Calculated properties

formula	symmetry	case	functional	remark	result
tetragonal TlCu₄S₃	P4/mmm, no. 123	r2SCAN structure	r²SCAN + Boltzmann transport with a constant mean free path	not checked against measurements	transverse orbital magnetoresistance Δρ/ρ at Bλ = 100 T nm (averaged over three axes) 1.6 %; transverse orbital magnetoresistance Δρ/ρ at Bλ = 1000 T nm (averaged over three axes) 53 %; orbital contribution to the longitudinal magnetoresistance at Bλ = 100 T nm, averaged over x, y and z 0.75 %; orbital contribution to the longitudinal magnetoresistance at Bλ = 1000 T nm, averaged over x, y and z 15 %
gaseous GaMe(dmae)	-	name: (2-dimethylaminoethoxo)(methyl)gallium	ωB97M-V//ωB97X-D3(BJ)	not checked against measurements	IE_v 6.33 eV; adiabatic ionization energy (AIE) 5.09 eV; EA_vert 0.23 eV; adiabatic electron affinity (AEA) 0.92 eV; negative-ion vertical detachment energy 1.47 eV
bare Ru(0001)	-	band of the rock of CH2 bonded to C and three Ru (one mode per cell) at the reacting site before the step Et* + H* → C2H6 (earlier: C2H6 dissociates at a bond to H), 1.0 nm² cell	PBEsol	such values missed their lab check in r2SCAN+rVV10	vibrational frequency in the harmonic approximation 584 cm⁻¹
amorphous Al2O3 with 7.2 OH per nm², carrying the product of O-H* + Mo(NtBu)2(NMe2)2 → O-Mo(NtBu)2(NMe2)* + HNMe2	-	reaction Mo(NtBu)2(NMe2)* + H2 → MoH(NtBu)2* + HNMe2, 2.22 nm² cell	r²SCAN+rVV10	one patch of a glass that a learned potential made; the precursor's own reaction is doubtful; the slab has a lower form	H–N separation at the saddle point for the bond that forms 1.69 Å; Mo–H separation at the saddle point for the bond that forms 1.93 Å; H-H distance at the transition state, for a bond that the reaction breaks 0.84 Å; dTS(Al–N) of the bond cleaved in the reaction 1.94 Å; dTS(Mo–N) of the bond cleaved in the reaction 2.80 Å; lower limit of the transition-state imaginary frequency 400 cm⁻¹
ferroelectric Pca2_1 Hf₀.₅Zr₀.₅O₂(001) film sandwiched between Ti-terminated TiN(111) electrodes under short-circuit conditions	-	8 cation planes thick, ordered alloy, rock-salt TiN strained to fit the film, abrupt single-domain model, polarization counted from cubic fluorite, with 1 O removed for each outermost cation at its top interface, polarized toward the top interface	TASK on r²SCAN+rVV10 geometries	not checked against measurements; a band edge is near the Fermi level in r2SCAN+rVV10, so carriers may spill into the film; the reference film became distorted at an interface	electron barrier shift ΔΦe at the upper interface (nonstoichiometric minus stoichiometric) -0.64 eV
diamond cubic Si	-	substitutional gold dopant (AuSi), net spin 1 μB at charge 0 and 0 μB at charge -1	HSE06	the spin is unsure; such energies were too low in their lab check	vertical PL energy, conduction band electron captured by the defect at q = 0 0.40 eV; vertical photoionization energy for electron emission from charge state -1 0.66 eV; vertical transition energy for radiative hole capture, initial charge state -1 0.48 eV; vertical optical transition energy for hole ionization at q = 0 0.73 eV
Si0.5Ge0.5(100)-(2×1), with one H on each dimer atom	-	etch step (*Si)SiH3 + H(g) → *Si• + SiH4(g) (H• breaking the last Si-Si back bond; once the site has reacted with 2 H2), at a site with one Si that starts bonded to H at 1.48, H at 1.49, H at 1.49 and Si at 2.35 Å, whose 2.35 Å bond breaks, 1.22 nm² cell	r²SCAN+rVV10	this method missed its lab check on barriers; no saddle was found; one random arrangement of the alloy; semilocal DFT tends to lower or remove radicals' barriers	E_act (measured from the beginning of the reaction pathway) 0.00 eV; overall activation barrier including desorption (largest uphill energy difference from any state to a later one) 0.25 eV
the reaction RhI2* → RhI* + I* on Si-terminated MnP-type RhSi(011) (axes b < a < c)	-	-	optB88-vdW//rev-vdW-DF2	the same calculation in rev-vdW-DF2 missed its lab check	reaction barrier measured from the adsorbed reactant 0.32 eV